Crystal	Case	Method	Remark	Energy to desorb the etch product [eV]
(0001) surface of fluorinated α-Al2O3, 10.2 F atoms/nm²	reaction Al(Me2amd)* + 2 F* → Al vacancy + AlF2(Me2amd)(g) (Me2amd = N,N'-dimethylacetamidinate) at a top Al atom (originally bonded to 3 F and 3 O), after surface restructuring, in a cell of 1.37 nm²	rev-vdW-DF2//r²SCAN+rVV10	not checked against measurements; the starting site has a lower form; the surface has many rebuilt forms, and lower ones may exist	4.73
5-coordinate surface site on α-AlF3(01-12)	reaction Al(HCOO)3* → Al vacancy + Al(HCOO)3(g) at a top Al atom (originally bonded to 5 F), surface area of 1.92 nm² per cell	r²SCAN+rVV10	not checked against measurements; a state may be metastable	5.12
fluorinated wurtzite ZnO(10-10), with 11.9 F per nm²	reaction Zn(N2H4)* + 2 F* → Zn vacancy + ZnF2(N2H4)(g) at a top Zn atom (originally bonded to 4 F and 1 O), 1.34 nm² cell	ωB97M-V//r²SCAN+rVV10	not checked against measurements; the surface is metastable, as it has a lower form	3.10
chlorinated monoclinic HfO2(-111), with 9.2 Cl per nm²	reaction Hf(hfac)4* → Hf vacancy + Hf(hfac)4(g) at a top Hf atom (originally bonded to 4 O and 3 Cl), 1.31 nm² cell	r²SCAN+rVV10	not checked against measurements; crowded by its periodic images; includes the strain of a crowded layer; may include a rearrangement of the surface	1.71
amorphous ZrF4	reaction Zr(hfac)2* + 2 F* → Zr vacancy + ZrF2(hfac)2(g) at a top Zr atom (originally bonded to 6 F), 1.39 nm² cell	RPBE//r²SCAN+rVV10	not checked against measurements; crowded by its periodic images; one site of one small amorphous model	-0.23
InF3 (01-12)	reaction InCl3* → In vacancy + InCl3(g) at a top In atom (originally bonded to 6 F), surface area of 1.17 nm² per cell	r²SCAN+rVV10	not checked against measurements; a state may be metastable	3.43
CoCl2(10-14) + 1 CoCl2 unit	reaction Co(py)* + 2 Cl* → CoCl2(py)(g) (py = pyridine) at the added Co atom (originally bonded to 4 Cl), surface area of 1.49 nm² per cell	ωB97M-V//r²SCAN+rVV10	not checked against measurements	2.20
YF3 (010)	reaction YCl3* → Y vacancy + YCl3(g) at a top Y atom (originally bonded to 8 F), surface area of 1.66 nm² per cell	ωB97M-V//r²SCAN+rVV10	not checked against measurements	6.52
SrF2 (111)	reaction Sr(CH3)* + F* → Sr vacancy + SrF(CH3)(g) at a top Sr atom (originally bonded to 7 F), surface area of 1.29 nm² per cell	HSE06-D3(BJ)//r²SCAN+rVV10	not checked against measurements	6.27
anatase TiO2(101) after fluorination to 10.3 F nm⁻²	reaction Ti(hfac)3* + F* → Ti vacancy + TiF(hfac)3(g) at a top Ti atom (originally bonded to 4 O and 2 F), surface area of 1.16 nm² per cell	r²SCAN+rVV10	not checked against measurements; a state may be metastable; crowded by its periodic images; the last uptake includes an O atom's return to its site	2.56
CuCl2 (001)	reaction Cu(py)2* + 2 Cl* → Cu vacancy + CuCl2(py)2(g) (py = pyridine) at a top Cu atom (originally bonded to 4 Cl), surface area of 1.67 nm² per cell	RPBE//r²SCAN+rVV10	not checked against measurements; a lower magnetic state may exist; a state may be metastable; its electronic state is in doubt	-0.26
MgCl2 (10-14)	reaction Mg(NH2)2* → Mg vacancy + Mg(NH2)2(g) at a top Mg atom (originally bonded to 5 Cl), surface area of 1.56 nm² per cell	ωB97M-V//r²SCAN+rVV10	not checked against measurements	4.37